Calculated properties

1. Ca2Pt3InAl4 (P-4m2): r²SCAN states at Fermi level with spin-orbit coupling 0.43 per eV per atom
2. V<sub>2</sub>CoNi<sub>6</sub> (Fmmm): r²SCAN states at the Fermi level 0.75 per eV per atom